First-principles data

With PET-OMat-S+D3(BJ) (machine-learned potential), we obtain for β-moly disilicide (under biaxial strain of +2.4% in the (10-10) plane, other dimensions fixed) a strain energy per atom of 24.20 meV atom⁻¹ and a mean in-plane stress (negative in compression) of 11.60 GPa. Calculations on Ca<sub>5</sub>O<sub>6</sub>Sr in C2/m, no. 12 ((001) plane strained biaxially by -1%) with N12 yield a strain energy per atom of 2.454 meV atom⁻¹ and a mean in-plane stress (negative in compression) of -2.447 GPa.